First-principles data

PBEsol ΔSCF on r2SCAN+rVV10 geometries predicts that a surface Co atom (bonded to 9 Co, and to C and O of the adsorbate; level with the adsorbate-free surface's top heavy atom; one of 2 alike) beside intact adsorbed CoCp(CO)2 on bare Co(0001) (coverage 1.19 per nm²) (remark: its lab check passed, but had no case like this; its calibration, in a metal, may not carry over; about the mean of a spin-split line) has a core-level Co 2p3/2 binding energy (from the Fermi level, calibrated to one measured line) of 778.26 eV.
r²SCAN predicts that Sc on Si's site in 3C-SiC [F-43m] (net spin 0 μB at charge +1 and 1 μB at charge 0) (remark: the spin is unsure; may be a broken-symmetry spin state; one charge would lose its carrier to a band; such values missed their lab check) has an effective phonon energy (charge +1, along the +1/0 configuration coordinate) of 33 meV, a relaxation energy (charge 0, from the geometry of charge +1) of 0.24 eV, a Huang Rhys factor (charge 0, from the geometry of charge +1) of 4.2, an effective phonon energy (charge 0, along the +1/0 configuration coordinate) of 44 meV and an emission width at 0 K (electron capture at charge +1) of 0.26 eV.
PBEsol on HSE06 geometries gives the Ir interstitial in wurtzite gallium(III) nitride [P6₃mc] (charge +2, spin 1/2, about Cs symmetry, nucleus: Ir with 3 N at 1.74 to 2.18 Å and 4 Ga at 2.33 to 2.73 Å, part of the defect and with the most spin) (remark: transition-metal guests' couplings missed their lab check; this charge is never the stable one; much of the isotropic part may be the PAW potential's error; the PAW potential made test molecules' isotropic parts too large; the orbital term is left out, and may be large; the isotropic part lacks core polarization) an isotropic ¹⁹³Ir hyperfine coupling a of 1.10 MHz.
HSE06 on r2SCAN geometries gives an O atom (neighbours Ga at 1.91 Å (which has 3 O), Zn at 2.00 Å (4 O), Zn at 2.00 Å (4 O), Zn at 2.17 Å (4 O); 2.48 Å from the defect) at an O vacancy (charge 0; the missing O was bonded to 1 Ga and 3 Zn; nearest metals Ga at 1.4 Å, Zn at 1.7 Å, Zn at 2.0 Å, Zn at 2.3 Å and Zn at 3.4 Å) in amorphous gallium zinc oxide with an atomic Ga:Zn ratio of 1:5 (remark: such values missed their lab check; a learned potential made the glass) a quadrupole coupling C_Q of ¹⁷O of -3.29 MHz and a field-gradient asymmetry η of 0.72.
r2SCAN+rVV10//rev-vdW-DF2 predicts that the reaction Co(Me-amd)2* → Co(CH3NC(CH3)NCH2)(Me-amd)* + H* on Co/Si-terminated CoSi2(110) (Me-amd: N,N'-dimethylacetamidinate) (remark: this method puts whole depositions too far uphill; may be bound too weakly, as this method favours another spin) has a reaction energy (each species adsorbed separately) of -0.44 eV.
harmonic transition-state theory on rev-vdW-DF2 predicts that the reaction MoI₂* + H* → MoI* + HI* on Mo/Si-terminated tetragonal MoSi₂(110) (remark: this method missed its lab check on barriers; a lower path, on which other bonds change too, may exist) has a log10 of the forward rate constant in s⁻¹ (200 °C, per site at unit coverages) of -7.9, a log10 of the forward rate constant in s⁻¹ (300 °C, per site at unit coverages) of -4.2, a log10 of the forward rate constant in s⁻¹ (400 °C, per site at unit coverages) of -1.7 and a log10 of the backward rate constant in s⁻¹ (300 °C, per site at unit coverages) of 11.8.
LAK on r2SCAN geometries predicts that an O atom (neighbours Ga at 1.85 Å (which has 4 O), In at 2.13 Å (3 O), In at 2.14 Å (5 O); 3.47 Å from the defect) at an O vacancy holding one H (charge 0; as H on metal; the missing O was bonded to 2 In and 1 Ga; nearest metals Ga at 1.8 Å, In at 2.4 Å, In at 2.5 Å, Ga at 3.1 Å and Zn at 3.2 Å) in a-In–Ga–Zn–O with cation ratio In:Ga:Zn = 3:1:2 (remark: a learned potential made the glass; it may ionize in a larger cell; this form is never the stable one in HSE06) has a net s spin on the atom (in its PAW sphere) of 0.011 electrons and a net p spin on the atom (in its PAW sphere) of 0.052 electrons.
PBEsol (partly with r2SCAN force constants) + T-matrix and Boltzmann transport gives Se substituting for O in bixbyite indium(III) oxide [Ia3̄] (1×10²⁰ cm⁻³ defects in the +4 charge state, Se displaced on relaxation into an interstitial–vacancy-like pair, without phonon–carrier scattering) (remark: the same calculation in r2SCAN missed its lab check on dopants that give free carriers; the defect's scattering is probably a little low) a reduction of the lattice thermal conductivity at 300 K of 45 % and an added thermal resistivity at 300 K of 63 m K/kW.
HISS gives N on the Ge site near the interface of GeO₂ on Ge(001) (4.0 Å deep in Ge, measured from interface 1) (remark: one site in one model; one charge is only metastable; the same calculation in HSE06 missed its lab check) a transition level above valence band of Ge (+1/0) of -0.31 eV.
HISS gives a single oxygen vacancy near the interface between (100)-oriented orthorhombic HfO₂ and the amorphous SiO₂ beneath it (site 3.0 Å deep in the orthorhombic HfO₂ layer from interface 1, bound to 4 Hf atoms) (remark: one site in one model; shallow levels aren't counted) a stable charge with the Fermi level at the VBM of orthorhombic HfO2 of 2 e and a stable charge with the Fermi level at the CBM of orthorhombic HfO2 of -2 e.
r2SCAN with HSE06 band edges gives Zr substituting for Al in magnesium aluminum oxide spinel (remark: such peaks were too low in GaN; this method missed its lab check on levels) an emission peak if radiative (hole capture at charge 0) of 4.45 eV.
PBE0-D3(BJ) gives the gas-phase reaction AlMeCl2 + HF → AlMeFCl + HCl a reaction entropy at 298 K and 1 bar of 2 J/(mol K).
HSE06 on r2SCAN+rVV10 geometries predicts that rs-Zn₀.₆₇Mg₀.₃₃O with 4.17% In and 2.08% charge-compensating vacancies on the cation sites (zero external stress, random alloy modelled by one Zn₂₉Mg₁₆In₂O₄₈ SQS) (remark: the same calculation in r2SCAN+rVV10 missed its lab check) has an energy relative to the wurtzite phase of 81.3 meV per formula unit.
r²SCAN predicts that a La–C defect pair (La_Al–C_Al) in α-aluminum oxide [R3̄c] (charge +2, C1 symmetry, local vibrational mode: the 3rd highest of 3, mostly of atoms other than the defect's C) (remark: its lab check passed, but had no case like this) has a harmonic wavenumber of 1061 cm-1.
r²SCAN predicts that Si at the Σ17 (530)[001] symmetric tilt grain boundary in bcc W (1.14 solute atoms per nm²) (remark: this method missed its lab check) has a segregation energy from its most stable site in bulk W (negative if bound) (most stable site) of -1.32 eV.
LC-ωPBE-D3(BJ)/SMD//B3LYP-D4 gives acid hydrolysis of the Si–N bond in the SiBN cluster model SiF₃-NHBH₂ by aqueous H₃O⁺ (microsolvated by 3 extra waters, 1 mol/L etchant, associative route) (remark: this method missed its lab check; the change with temperature is unreliable; probably too high, as the hydronium must stay beside the bond; ωB97M-V's Si-N barriers are far below those from measured etch rates) a log10 of the Eyring rate per bond in s⁻¹ (80 °C, 1 mol/L of etchant) of -2.4 and a log10 of the Eyring rate per bond in s⁻¹ (160 °C, 1 mol/L of etchant) of -1.3.